formula  symmetry  system  method  max. long-lived d moment (PM state) [μ_B]  largest equal-time local magnetic moment of any d shell [μ_B]
WP2  Cmc21  Cr substituting for W, 1 in 12  PBEsol+DMFT  0.258  1.891